When SrY2Si2S8 in Cc is calculated with r²SCAN, the energy of formation is -1.69 eV/atom.
When TlCaCdBr5 in C2/c is calculated with r²SCAN+rVV10, the energy of formation is -1.45 eV/atom.
We ran r²SCAN+rVV10 on monoclinic KMgAlSb2 in #12 and found that its energy of formation is -0.49 eV/atom.
We ran r²SCAN on hexagonal CaPd4In6 in #187 and found that its energy of formation is -0.57 eV/atom.
We ran r²SCAN on orthorhombic TlVO(SO4)2 in #19 and found that its energy of formation is -1.67 eV/atom.
We ran r²SCAN+rVV10 on trigonal KAgThCl6 in #163 and found that its energy of formation is -2.07 eV/atom.
We ran r²SCAN+rVV10 on monoclinic RuHCl6 in #12 and found that its energy of formation is -0.65 eV/atom.
We ran r²SCAN on tetragonal MnTi4N5 in #87 and found that its energy of formation is -1.66 eV/atom.
When monoclinic HgFe2Cl8 in #12 is calculated with r²SCAN+U+rVV10, the energy of formation is -0.91 eV/atom.
We ran r²SCAN on tetragonal Mg4PdPt15 in #123 and found that its energy of formation is -0.52 eV/atom.
When trigonal Na2CoAuH6 in #164 is calculated with r²SCAN, the energy of formation is -0.16 eV/atom.
When monoclinic K2PuHfS4 in #10 is calculated with r²SCAN, the energy of formation is -1.82 eV/atom.